According to r2SCAN meta-GGA, an In atom (bonded to 6 O; 3.38 Å from the defect) at interstitial H (charge -1; as H on metal; nearest metals Ga at 1.7 Å, In at 1.7 Å, Ga at 2.6 Å, In at 2.9 Å and In at 3.4 Å) in non-crystalline In-Ga oxide of metal composition In:Ga = 3:1 (remark: such values missed their lab check, which had only other elements; a learned potential made the glass; usually not the lowest form at this charge; includes a lasting rearrangement of the glass; the sign means little, as η is near 1) has an indium-115 quadrupolar coupling C_Q of -94 MHz and a quadrupole asymmetry parameter η of 0.96.

At the r²SCAN with semicore states level, an In atom (bonded to 6 O at 2.13 to 2.61 Å) in amorphous indium gallium zinc oxide with an atomic ratio of In:Ga:Zn = 3:1:1 (sample 4, generated by quenching, no defect introduced) (remark: such values missed their lab check, which had only other elements; a learned potential made the glass) shows an indium-115 quadrupolar coupling C_Q of 249 MHz.

According to LAK on r²SCAN geometries, an In atom (bonded to 6 O at 2.10 to 2.30 Å) in amorphous indium gallium zinc oxide with an atomic ratio of In:Ga:Zn = 1:3:2 (sample 5, generated by quenching, no defect introduced) (remark: such values missed their lab check, which had only other elements; a learned potential made the glass) has an indium-115 quadrupolar coupling C_Q of -147 MHz.

At the LAK on r²SCAN geometries level, an In atom (bonded to 5 O; to 6 O without the defect; 2.56 Å from the defect) at an O vacancy holding one H (charge +1; as H on metal; the missing O was bonded to 3 In and 1 Ga; nearest metals Ga at 1.9 Å, In at 2.5 Å, In at 2.5 Å, In at 2.6 Å and Ga at 3.3 Å) in reduced-density amorphous InGaZnO4 (ρ = 5.53 g cm⁻³) (remark: such values missed their lab check, which had only other elements; a learned potential made the glass) shows an indium-115 quadrupolar coupling C_Q of 142 MHz.

At the r2SCAN meta-GGA level, an In atom (bonded to 5 O; 3.11 Å from the defect) at an O vacancy (charge 0; the missing O was bonded to 2 Ga and 1 Zn; nearest metals Ga at 1.4 Å, Ga at 1.4 Å, Zn at 2.1 Å, In at 3.1 Å and Zn at 3.2 Å) in amorphous indium gallium zinc oxide with an atomic ratio of In:Ga:Zn = 1:1:2 (remark: such values missed their lab check, which had only other elements; a learned potential made the glass) shows an indium-115 quadrupolar coupling C_Q of -307 MHz and a quadrupole asymmetry parameter η of 0.53.

According to LAK on r²SCAN geometries, an In atom (bonded to 6 O at 2.07 to 2.42 Å) in non-crystalline In-Zn oxide of metal composition In:Zn = 5:1 (sample 1, generated by quenching, no defect introduced) (remark: such values missed their lab check, which had only other elements; a learned potential made the glass) has an indium-115 quadrupolar coupling C_Q of 192 MHz.

According to HSE06 on r²SCAN geometries, an In atom (bonded to 4 O; to 6 O without the defect; 2.60 Å from the defect) at an O vacancy (charge 0; the missing O was bonded to 4 In; nearest metals In at 1.5 Å, In at 2.1 Å, In at 2.2 Å, In at 2.6 Å and Zn at 3.7 Å) in amorphous indium gallium zinc oxide with an atomic ratio of In:Ga:Zn = 5:1:6 (remark: such values missed their lab check, which had only other elements; a learned potential made the glass) has an indium-115 quadrupolar coupling C_Q of 413 MHz.

According to LAK on r²SCAN geometries, an In atom (bonded to 5 O; 2.52 Å from the defect) at interstitial H (charge -1; as a hydroxyl; nearest metals Zn at 2.4 Å, Zn at 2.5 Å, In at 2.5 Å, In at 2.9 Å and In at 3.3 Å) in amorphous indium gallium zinc oxide with an atomic ratio of In:Ga:Zn = 5:1:3 (remark: such values missed their lab check, which had only other elements; a learned potential made the glass; it may ionize in a larger cell; metals trap two of the electrons, and in HSE06 such forms are almost never as stable as charge +1; includes a lasting rearrangement of the glass) has an indium-115 quadrupolar coupling C_Q of 258 MHz.

At the r²SCAN with semicore states level, an In atom (bonded to 5 O at 2.09 to 2.28 Å) in amorphous indium gallium zinc oxide with an atomic ratio of In:Ga:Zn = 2:1:1 (sample 4, generated by quenching, no defect introduced) (remark: such values missed their lab check, which had only other elements; a learned potential made the glass) shows an indium-115 quadrupolar coupling C_Q of 238 MHz.

According to HSE06 on r²SCAN geometries, an In atom (bonded to 5 O and 1 H; to 6 O without the defect; 2.29 Å from the defect) at an O vacancy holding one H (charge +1; as H on metal; the missing O was bonded to 2 In and 1 Ga; nearest metals In at 2.0 Å, In at 2.4 Å, Ga at 2.4 Å, Ga at 3.2 Å and Zn at 3.5 Å) in amorphous indium gallium zinc oxide with an atomic ratio of In:Ga:Zn = 3:1:2 (remark: such values missed their lab check, which had only other elements; a learned potential made the glass) has an indium-115 quadrupolar coupling C_Q of -250 MHz.

At the HSE06 on r²SCAN geometries level, an In atom (bonded to 5 O; 2.97 Å from the defect) at an O vacancy holding one H (charge -1; as H on metal; the missing O was bonded to 2 In and 1 Ga; nearest metals Ga at 2.0 Å, In at 2.7 Å, In at 3.0 Å, In at 3.1 Å and In at 3.4 Å) in amorphous indium gallium zinc oxide with an atomic ratio of In:Ga:Zn = 10:1:1 (remark: such values missed their lab check, which had only other elements; a learned potential made the glass; it may ionize in a larger cell; metals trap two of the electrons, and in HSE06 such forms are almost never as stable as charge +1; includes a lasting rearrangement of the glass) shows an indium-115 quadrupolar coupling C_Q of 146 MHz.

At the r²SCAN with semicore states level, an In atom (bonded to 6 O at 2.06 to 2.58 Å) in amorphous In-Zn oxide (In:Zn = 1:1) (defect-free, quenched sample 3) (remark: such values missed their lab check, which had only other elements; a learned potential made the glass; the sign means little, as η is near 1) shows an indium-115 quadrupolar coupling C_Q of 282 MHz.

At the LAK on r²SCAN geometries level, an In atom (with a share of the trapped electrons; neighbours O at 2.08, 2.21, 2.26, 2.28 and 2.37 Å; nearest metal Ga at 2.80 Å; 1.86 Å from the defect) at an O vacancy (charge 0; the missing O was bonded to 1 In, 1 Ga and 2 Zn; nearest metals Ga at 1.7 Å, In at 1.9 Å, Zn at 2.0 Å, Zn at 2.6 Å and Ga at 2.8 Å) in amorphous indium gallium zinc oxide with an atomic ratio of In:Ga:Zn = 2:1:3 (remark: such values missed their lab check, which had only other elements; a learned potential made the glass; it may ionize in a larger cell) shows an indium-115 quadrupolar coupling C_Q of -249 MHz and a quadrupole asymmetry parameter η of 0.15.

According to LAK on r²SCAN geometries, an In atom (bonded to 4 O; to 5 O without the defect; 2.48 Å from the defect) at an O vacancy (charge 0; the missing O was bonded to 3 In; nearest metals In at 1.8 Å, In at 1.8 Å, In at 2.5 Å, In at 3.4 Å and In at 3.7 Å) in In2O3 in the amorphous state (remark: such values missed their lab check, which had only other elements; a learned potential made the glass) has an indium-115 quadrupolar coupling C_Q of 338 MHz.

At the LAK on r²SCAN geometries level, an In atom (with a share of the trapped electrons; neighbours O at 2.09, 2.12, 2.15 and 2.50 Å; nearest metal In at 2.92 Å; 3.59 Å from the defect) at interstitial H (charge -1; as a hydroxyl; nearest metals Ga at 2.4 Å, In at 2.8 Å, In at 2.9 Å, In at 3.1 Å and Ga at 3.1 Å) in amorphous In-Ga-Zn oxide (In:Ga:Zn = 3:2:1) (remark: such values missed their lab check, which had only other elements; a learned potential made the glass; metals trap two of the electrons, and in HSE06 such forms are almost never as stable as charge +1; includes a lasting rearrangement of the glass) shows an indium-115 quadrupolar coupling C_Q of 183 MHz and a quadrupole asymmetry parameter η of 0.71.

At the HSE06 on r²SCAN geometries level, an In atom (neighbours O at 2.13, 2.22, 2.25, 2.27 and 2.36 Å; H at 1.91 Å; nearest metal Ga at 3.17 Å; 1.91 Å from the defect) at an O vacancy holding one H (charge +1; as H on metal; the missing O was bonded to 3 In and 1 Ga; nearest metals In at 2.1 Å, Ga at 2.2 Å, In at 2.3 Å, In at 2.7 Å and Zn at 3.0 Å) in amorphous indium gallium zinc oxide with an atomic ratio of In:Ga:Zn = 4:1:1 (remark: such values missed their lab check, which had only other elements; a learned potential made the glass) shows an indium-115 quadrupolar coupling C_Q of -198 MHz and a quadrupole asymmetry parameter η of 0.52.

According to r2SCAN meta-GGA, an In atom (neighbours O at 2.02, 2.06, 2.15, 2.22 and 2.53 Å; nearest metal Ga at 2.98 Å; 3.55 Å from the defect) at interstitial H (charge +1; as a hydroxyl; nearest metals Ga at 2.3 Å, Ga at 2.5 Å, Zn at 2.6 Å, In at 2.7 Å and Zn at 3.2 Å) in amorphous indium gallium zinc oxide with an atomic ratio of In:Ga:Zn = 2:2:1 (remark: such values missed their lab check, which had only other elements; a learned potential made the glass; the sign means little, as η is near 1) has an indium-115 quadrupolar coupling C_Q of -373 MHz and a quadrupole asymmetry parameter η of 0.89.

According to LAK on r²SCAN geometries, an In atom (bonded to 6 O; to 5 O without the defect; 3.41 Å from the defect) at an O vacancy (charge 0; the missing O was bonded to 1 In, 1 Ga and 1 Zn; nearest metals Ga at 1.5 Å, Zn at 1.6 Å, In at 2.1 Å, In at 3.2 Å and In at 3.4 Å) in amorphous indium gallium zinc oxide with an atomic ratio of In:Ga:Zn = 4:2:3 (remark: such values missed their lab check, which had only other elements; a learned potential made the glass) has an indium-115 quadrupolar coupling C_Q of 234 MHz.

At the r²SCAN with semicore states level, an In atom (bonded to 6 O at 2.10 to 2.62 Å) in non-crystalline In-Zn oxide of metal composition In:Zn = 2:1 (sample 1, generated by quenching, no defect introduced) (remark: such values missed their lab check, which had only other elements; a learned potential made the glass; the sign means little, as η is near 1) shows an indium-115 quadrupolar coupling C_Q of 210 MHz.

At the r2SCAN meta-GGA level, an In atom (bonded to 4 O; to 5 O without the defect; 2.15 Å from the defect) at an O vacancy (charge +2; the missing O was bonded to 4 In; nearest metals In at 2.1 Å, In at 2.2 Å, In at 2.4 Å, In at 2.8 Å and Zn at 3.0 Å) in non-crystalline In-Zn oxide of metal composition In:Zn = 1:2 (remark: such values missed their lab check, which had only other elements; a learned potential made the glass; includes a lasting rearrangement of the glass) shows an indium-115 quadrupolar coupling C_Q of 220 MHz and a quadrupole asymmetry parameter η of 0.69.

At the LAK on r²SCAN geometries level, an In atom (bonded to 5 O; 3.65 Å from the defect) at an O vacancy (charge +2; the missing O was bonded to 1 In and 2 Ga; nearest metals In at 2.1 Å, Ga at 2.2 Å, Ga at 2.3 Å, Ga at 2.7 Å and Ga at 3.2 Å) in non-crystalline In-Ga oxide of metal composition In:Ga = 1:1 (remark: such values missed their lab check, which had only other elements; a learned potential made the glass; includes a lasting rearrangement of the glass) shows an indium-115 quadrupolar coupling C_Q of 144 MHz.

According to LAK on r²SCAN geometries, an In atom (with a share of the trapped electrons; neighbours O at 2.15, 2.19, 2.32, 2.44 and 2.61 Å; nearest metal In at 2.83 Å; 2.63 Å from the defect) at interstitial H (charge -1; as a hydroxyl; nearest metals Ga at 2.3 Å, In at 2.4 Å, In at 2.6 Å, Zn at 2.7 Å and In at 2.9 Å) in amorphous indium gallium zinc oxide with an atomic ratio of In:Ga:Zn = 2:1:2 (remark: such values missed their lab check, which had only other elements; a learned potential made the glass; metals trap two of the electrons, and in HSE06 such forms are almost never as stable as charge +1) has an indium-115 quadrupolar coupling C_Q of -394 MHz and a quadrupole asymmetry parameter η of 0.53.